First-principles data

Within DFT (r2SCAN), triclinic Cr$_3$Y$_2$S$_{12}$ (P$\bar{1}$, #2) is found to have a D$_{calc}$ of 3.39 g cm⁻³, an energy relative to the most stable decomposition products of 139 meV atom⁻¹ and an E$_{coh}$ per atom of 4.22 eV per atom.
Within DFT (r2SCAN), monoclinic SnMgNd$_2$O$_6$ (P2$_1$/c, #14) is found to have a formation enthalpy of -3.0 eV per atom.
PdGeS3 (Pbam) was studied in rev-vdW-DF2, where its net magnetization equals 0.0 Bohr magnetons per atom.
orthorhombic Al$_3$Er$_2$N$_5$ (Cmc2$_1$, #36) was studied in DFT (r2SCAN), where its D$_{calc}$ equals 6.60 g cm⁻³ and its energy relative to the most stable decomposition products equals 162 meV atom⁻¹.
NiSi2S5 (Pmma) was studied in r2SCAN+rVV10, where its computed smallest direct gap equals 1.09 eV.
Within r2SCAN+U, monoclinic Au$_2$Co$_2$O$_5$ (Cm, #8) is found to have a D$_{calc}$ of 9.85 g cm⁻³, an energy relative to the most stable decomposition products of 225 meV atom⁻¹ and a DOS at E$_F$ of 0.36 per eV per atom.
Ba3FeWN5 (Cmc21) was studied in DFT (r2SCAN), where its net magnetization equals 0.0 Bohr magnetons per atom.
Within hybrid DFT (HSE06), hexagonal VFe$_3$S$_4$ (P6$_3$mc, #186) is found to have a computed VBM–CBM gap of 1.7 eV.
Ca5CAs2 (P21) was studied in DFT (r2SCAN), where its net magnetization equals 0.0 Bohr magnetons per atom.
orthorhombic BeBaNa$_2$I$_6$ (Cmc2$_1$, #36) was studied in DFT (r2SCAN), where its mean atomic volume equals 40 Å^3/atom.
Within DFT (r2SCAN), monoclinic NbLa$_2$Ba$_2$As$_5$ (P2$_1$/m, #11) is found to have a net magnetization of 0.0 Bohr magnetons per atom.
Within DFT (r2SCAN), monoclinic Ga$_2$PdO$_5$ (C2/c, #15) is found to have a formation enthalpy of -1.4 eV per atom.
Within DFT (r2SCAN), tetragonal NbTiBa$_2$O$_6$ (I4$_1$/amd, #141) is found to have a computed VBM–CBM gap of 0.0 eV.
trigonal Cr$_3$CoCuTe$_6$ (P312, #149) was studied in DFT (r2SCAN), where its maximum local magnetic moment equals 3.42 μB, its saturation magnetic polarisation J$_s$ equals 0.47 T, its spin polarization ratio at the Fermi energy (absolute value) equals 88 % and its energy change from FM to the most stable non-FM ordering equals 37 meV per magnetic atom.
Within r2SCAN+rVV10, hexagonal Ni$_3$Ti$_2$As$_4$ (P6$_3$mc, #186) is found to have a net magnetization of 0.0 Bohr magnetons per atom.
Within PBEsol+DMFT at 600 K with a fixed double counting, paramagnetic, cubic Pd$_4$TiSc$_3$Sb$_4$ (P$\bar{4}$3m, #215) (double counting: fixed, bands: pbesol, kelvin: 600) is found to have an E$_g$ (DMFT, paramagnetic) of 0.0 eV, a correlation-induced mass enhancement calculated with DMFT of 1.28, a Sommerfeld parameter γ per f.u. in dynamical mean-field theory (DMFT) of 17.0 mJ/(mol K²), a largest long-lived local moment of the paramagnet along a single axis from dynamical mean-field theory of 0.60 μB and a maximum root-mean-square z component of the instantaneous local moment in DMFT of 1.69 μB.